Pt3Se4S2 (space group R3), neutral S vacancy (site 2 of 2), 36-atom cell, from the pure elements
functional: PBE+D3(BJ)
ΔEf: 1.9 eV

GeSi9 (space group R3m)
functional: r2SCAN meta-GGA
unit-cell parameter a: 3.863 Å
lattice parameter c: 47.23 Å